DFT results

dried a-SiO2 with strained, exposed Si sites and 1.4 free OH/nm², reaction [C4H9S]* + MoO2Cl2 → Cl* + [C4H9S]MoO2Cl at a full inhibitor layer of butanethiol (bound by BuSH → C4H9S* + H*; 0.7 per nm²), 1.45 nm² cell, gas at 10 Pa by transition-state theory on optB88-vdW//r2SCAN+rVV10 (remark: not checked against measurements; one patch of a glass that a learned potential made; the slab has a lower form; with estimated vibrations) -> lg(r_net / s⁻¹) per site, competing pathways excluded, T = 250 °C -4.3, lg(r_net / s⁻¹) per site, competing pathways excluded, T = 400 °C -3.5, lg(r_net / s⁻¹) per site, competing pathways excluded, T = 550 °C -3.0
non-crystalline Si3N4 with 4.3 surface NH2 and 4.3 surface NH per square nanometer, reaction N-H* + WCl5 → N-WCl4* + HCl at a full inhibitor layer of acetic acid (bound by AcOH + NH2* → C2H3O2* + NH3; 4.3 per nm²), 1.16 nm² cell, gas at 10 Pa by transition-state theory on optB88-vdW//r2SCAN+rVV10 (remark: not checked against measurements; its edge-sharing tetrahedra may be unusually reactive; one patch of a glass that a learned potential made; the slab has a lower form; with estimated vibrations) -> lg(r_net / s⁻¹) per site, competing pathways excluded, T = 250 °C -8.4, lg(r_net / s⁻¹) per site, competing pathways excluded, T = 400 °C -7.0, lg(r_net / s⁻¹) per site, competing pathways excluded, T = 550 °C -6.1